amorphous InGaZnO4 of low density (5.53 g/cm³), O atom (bonded to 2 Ga and 1 Zn; 3.79 Å from the defect) at an O vacancy (charge +2; the missing O was bonded to 1 In, 1 Ga and 1 Zn; nearest metals Zn at 2.4 Å, In at 2.5 Å, Ga at 2.7 Å, Zn at 3.0 Å and In at 3.2 Å) by r²SCAN (remark: such values missed their lab check; a learned potential made the glass) → ¹⁷O quadrupolar coupling constant C_Q 5.44 MHz, electric field gradient asymmetry parameter 0.56
dried amorphous SiO2, with strained, exposed Si and 1.4 free OH per nm², surface Si atom (bonded to 4 O, and to C of the adsorbate; 1.5 Å below the adsorbate-free surface's top heavy atom) beside intact adsorbed pyrrole, coverage 0.69 per nm² by HSE06 ΔSCF on r2SCAN+rVV10 geometries (remark: its lab check passed, but had no case like this; one small patch, and a learned potential made the glass; the surface is metastable, as it has a lower form) → Si 2p3/2 core ionization energy (relative to the vacuum level of the surface with no adsorbate, calibrated using one experimental peak) 108.92 eV, E_B(Si 2p3/2) − E_B(substrate Si 2p3/2) 0.07 eV